Computed values

1. Y3ScAg2 [P4/mmm], (101) surface, 13.6 Å film: r2SCAN meta-GGA mean distance to the nearest neighbour 3.101 Å, distance between the film's outermost nuclei 12.22 Å, shortest distance between two atoms 2.973 Å
2. V2Ru(010) surface [Cmcm], thickness t = 12.6 Å: r2SCAN meta-GGA mean distance to the nearest neighbour 2.541 Å, distance between the film's outermost nuclei 10.57 Å, shortest distance between two atoms 2.470 Å
3. CoCr2Te4, (001) film, about 12 Å thick (on the ordered crystal's own axes), with S for the outermost Te: DFT (PBEsol) mean distance to the nearest neighbour 2.422 Å, height between the outermost atoms 10.09 Å, distance from a replaced site to the nearest atom of the rest of the film 2.137 Å
4. Ir2CoAl, (11-20)-oriented slab, t ≈ 8 Å, outermost Al atoms replaced with Ag: DFT (PBEsol) mean distance to the nearest neighbour 2.452 Å, height between the outermost atoms 7.293 Å, distance from a replaced site to the nearest atom of the rest of the film 2.617 Å
5. SrPtIn(001) surface [P213], thickness t = 14.0 Å: r2SCAN meta-GGA mean distance to the nearest neighbour 2.775 Å, distance between the film's outermost nuclei 12.77 Å, shortest distance between two atoms 2.583 Å
6. Pt4Pd5Zn4, (110)-oriented slab, film thickness ~14 Å, plane indexed on the ordered lattice, Ir replacing the outermost Pt atoms: DFT (PBEsol) mean distance to the nearest neighbour 2.577 Å, height between the outermost atoms 12.54 Å, distance from a replaced site to the nearest atom of the rest of the film 2.452 Å
7. TaW6(10-10) surface [R-3], thickness t = 3.4 Å: r2SCAN meta-GGA mean distance to the nearest neighbour 2.529 Å, distance between the film's outermost nuclei 2.604 Å, shortest distance between two atoms 2.442 Å
8. RuNiSi, (001)-oriented slab, film thickness ~10 Å, plane indexed on the ordered lattice, Pd replacing the outermost Ni atoms: DFT (PBEsol) mean distance to the nearest neighbour 2.339 Å, height between the outermost atoms 9.816 Å, distance from a replaced site to the nearest atom of the rest of the film 2.373 Å
9. HfTi2MoN4(11-20) surface [P-3m1], thickness t = 7.3 Å: r2SCAN meta-GGA mean distance to the nearest neighbour 2.062 Å, distance between the film's outermost nuclei 6.506 Å, shortest distance between two atoms 1.995 Å
10. HfTaNb [P3m1], (11-20) surface, 4.7 Å film: r2SCAN meta-GGA mean distance to the nearest neighbour 2.666 Å, distance between the film's outermost nuclei 2.360 Å, shortest distance between two atoms 2.609 Å
11. Sr5Zn2(100) surface [C2/c], thickness t = 9.1 Å: r2SCAN meta-GGA mean distance to the nearest neighbour 3.240 Å, distance between the film's outermost nuclei 7.870 Å, shortest distance between two atoms 3.207 Å
12. Fe5PtPdNi3 [Amm2], (010) surface, 5.4 Å film: DFT (PBEsol) mean distance to the nearest neighbour 2.471 Å, distance between the film's outermost nuclei 3.721 Å, shortest distance between two atoms 2.363 Å
13. YCoGe2(001) surface [Cmcm], thickness t = 8.2 Å: DFT (PBEsol) mean distance to the nearest neighbour 2.478 Å, distance between the film's outermost nuclei 6.442 Å, shortest distance between two atoms 2.276 Å
14. Pd2Au6Al(110) surface [C2/m], thickness t = 8.7 Å: DFT (PBEsol) mean distance to the nearest neighbour 2.612 Å, distance between the film's outermost nuclei 7.853 Å, shortest distance between two atoms 2.384 Å
15. TiNbMoZn [P4mm], (110) surface, 6.9 Å film: r2SCAN meta-GGA mean distance to the nearest neighbour 2.670 Å, distance between the film's outermost nuclei 4.645 Å, shortest distance between two atoms 2.617 Å
16. CaZn(110) surface [Pm-3m], thickness t = 5.1 Å: r2SCAN meta-GGA mean distance to the nearest neighbour 2.977 Å, distance between the film's outermost nuclei 2.866 Å, shortest distance between two atoms 2.977 Å
17. BaPdAs, (11-20)-oriented slab, t ≈ 9 Å, outermost Pd atoms replaced with Co: DFT (PBEsol) mean distance to the nearest neighbour 2.625 Å, height between the outermost atoms 6.491 Å, distance from a replaced site to the nearest atom of the rest of the film 2.252 Å
18. anatase (TiO2), (110) face, thickness t = 6.7 Å: r2SCAN meta-GGA mean distance to the nearest neighbour 1.849 Å, distance between the film's outermost nuclei 5.591 Å, shortest distance between two atoms 1.791 Å
19. B8 BaO(10-10) surface, thickness t = 13.0 Å: HSE06 hybrid DFT mean distance to the nearest neighbour 2.666 Å, distance between the film's outermost nuclei 11.59 Å, shortest distance between two atoms 2.593 Å
20. Ga5Ge(010) surface [Cmmm], thickness t = 6.0 Å: r2SCAN meta-GGA mean distance to the nearest neighbour 2.792 Å, distance between the film's outermost nuclei 4.155 Å, shortest distance between two atoms 2.744 Å
21. Hf2ZrSiC4(11-20) surface [P3m1], thickness t = 5.2 Å: HSE06 hybrid DFT mean distance to the nearest neighbour 2.003 Å, distance between the film's outermost nuclei 3.626 Å, shortest distance between two atoms 1.787 Å
22. Y3CuO(100) surface [Cmcm], thickness t = 5.3 Å: r2SCAN meta-GGA mean distance to the nearest neighbour 2.461 Å, distance between the film's outermost nuclei 3.694 Å, shortest distance between two atoms 2.266 Å
23. Fe3Sn, (10-10)-oriented slab, t ≈ 9 Å, outermost Sn atoms replaced with Ge: DFT (PBEsol) mean distance to the nearest neighbour 2.410 Å, height between the outermost atoms 7.344 Å, distance from a replaced site to the nearest atom of the rest of the film 2.501 Å
24. Pd4Au2Cu5(100) surface [C2/m], thickness t = 12.8 Å: r2SCAN meta-GGA mean distance to the nearest neighbour 2.588 Å, distance between the film's outermost nuclei 11.80 Å, shortest distance between two atoms 2.444 Å
25. GaO(010) surface [Immm], thickness t = 4.0 Å: HSE06 hybrid DFT mean distance to the nearest neighbour 1.902 Å, distance between the film's outermost nuclei 2.054 Å, shortest distance between two atoms 1.902 Å
26. Al4Si(100) surface [I4/m], thickness t = 12.5 Å: r2SCAN meta-GGA mean distance to the nearest neighbour 2.723 Å, distance between the film's outermost nuclei 11.67 Å, shortest distance between two atoms 2.697 Å
27. Ga3BNAs3(010) surface [Cm], thickness t = 3.7 Å: r2SCAN meta-GGA mean distance to the nearest neighbour 1.950 Å, distance between the film's outermost nuclei 2.982 Å, shortest distance between two atoms 1.421 Å
28. Ti2Ag3(100) surface [P4/nmm], thickness t = 10.0 Å: r2SCAN meta-GGA mean distance to the nearest neighbour 2.766 Å, distance between the film's outermost nuclei 8.601 Å, shortest distance between two atoms 2.669 Å
29. MnAu3 [I4/mmm], (100) surface, 4.0 Å film: DFT (PBEsol) mean distance to the nearest neighbour 2.751 Å, distance between the film's outermost nuclei 2.158 Å, shortest distance between two atoms 2.735 Å
30. MnAg3Se4(100) surface [I-42m], thickness t = 14.6 Å: r2SCAN meta-GGA mean distance to the nearest neighbour 2.436 Å, distance between the film's outermost nuclei 14.65 Å, shortest distance between two atoms 2.276 Å
31. Y2Ge3N4O3(100) surface [P-421m], thickness t = 7.8 Å: HSE06 hybrid DFT mean distance to the nearest neighbour 1.821 Å, distance between the film's outermost nuclei 6.650 Å, shortest distance between two atoms 1.692 Å
32. La5NiTe2 [Pbam], (100) surface, 8.1 Å film: r2SCAN meta-GGA mean distance to the nearest neighbour 2.963 Å, distance between the film's outermost nuclei 7.131 Å, shortest distance between two atoms 2.669 Å